{"compound": "gas-phase dissociative electron attachment e⁻ + HfF4(PMe3) → HfF3(PMe3)⁻ (as loosely held pieces) + F", "method": "r2SCAN-D4//ωB97X-D3(BJ)", "remark": "not checked against measurements", "0 K thermochemical threshold energy [eV]": 6.55}
{"compound": "2H-molybdenum disulphide", "system": "C–C defect pair (C_{S}–C_{S}), 2H polytype, at the measured lattice, charge 0, D3h symmetry", "method": "GGA-PBEsol", "d(C–C) at the defect [Å]": 1.693}
{"compound": "wurtzite GaN alloyed with Zn and Ti at 8.33% and 8.33% of the cation sites, respectively", "system": "(0001) film at +2% biaxial strain, one quasi-random Ga40Zn4Ti4N48 cell, uniform polarization reversal through the layered hexagonal structure", "method": "HSE06 on r2SCAN+rVV10 geometries", "remark": "not checked against measurements", "activation barrier for ferroelectric switching [meV per formula unit]": 381.1}
{"compound": "the reaction Ir(C2H4)2(acac)* → Ir(C2H4)2* + acac* on Ir(211) precovered with 7.7 CO per nm²", "system": "1.82 nm² cell, acac: acetylacetonate", "method": "rev-vdW-DF2", "remark": "this method missed its lab check on clean surfaces' barriers; the barrier may be too high, as the path starts above the reactants' lowest state; DFT didn't follow the whole path; it binds differently on the clean surface", "E_TS(covered) − E_TS(clean), both relative to the gas phase [eV]": 2.63}